[PBEsol] Sc3Rh2In3 in P-62m, Zn(In) center, 1 in 9: substitution energy = 0.4 eV
[PET-MAD-S 1.6 (machine-learned potential)] ordered PbS0.5Se0.25Te0.25 in P-1, I(Te) center, 1 in 4: substitution energy = -0.1 eV
[PBEsol] CeIr2Sn2 in P4/nmm, (100)-oriented surface, 4.4 Å film: density of states within about 0.2 eV of the Fermi level = 1.917 states/eV per atom, spin polarisation near the Fermi level = 37.67 %, largest spin moment on one atom = 0.205 μB
[r2SCAN] Zr2NbPt9 in P4/mmm, Nb(Zr)[0] center, 24-atom cell: mean outward shift of the defect site's first shell of neighbours = -0.017 Å, largest shift of a host atom = 0.026 Å
[r2SCAN] ordered Mg0.25Zn0.75S0.5Se0.5 in R3m, Se(S)[0] center (next to 1 Mg and 3 Zn), 32-atom cell: mean outward shift of the defect site's first shell of neighbours = 0.081 Å, largest shift of a host atom = 0.124 Å
[r²SCAN+SOC] VTaC2 in P3, v(Ta)[0] center (site 1 of 3), 36-atom cell: density of states within about 0.4 eV of the Fermi level = 0.451 states/eV per atom
[HSE06] CdHg2Se3 in Cc, (010)-oriented surface, 6.5 Å film: calculated band gap = 1.6 eV
[PBEsol] ordered AuIn0.5Al1.5 in P-4m2: density of states within about 0.4 eV of the Fermi level = 0.285 states/eV per atom
[vdW-DF-cx] LaIrAl, slab model of the (010) surface, about 8 Å thick (on the ordered crystal's own axes): density of states within about 0.2 eV of the Fermi level = 0.678 states/eV per atom
[r2SCAN] Ca2PtAl3 in R-3m, Mg(Ca) center, 6.25% Mg: lattice constant a = 5.507 Å, lattice constant c = 13.38 Å, mean distance from the doped site to its 16 nearest neighbours = 3.223 Å, change in volume per atom = -0.882 %
[PBEsol] MgVO2 in C2/m, Sr(Mg) center, 1 in 8: substitution energy = 1.6 eV
[PBEsol] ordered Mg2Si0.5Ge0.5O4 in F-43m: volume = 10 Å³/atom
[r²SCAN+D4] Al5P4As in Cm: hole mass (harmonic mean over directions) = 0.384 m_e
[HSE06] Ag2AlTe3 in Cc, (010)-oriented surface, 6.6 Å film: work function = 5.9 eV
[PBEsol] LiAgHgSnS3Te in P1: formation energy = -0.4 eV/atom
[PBEsol] Ta3W2 in I4/mmm, neutral H interstitial, 25-atom cell: density of states within about 0.4 eV of the Fermi level = 0.808 states/eV per atom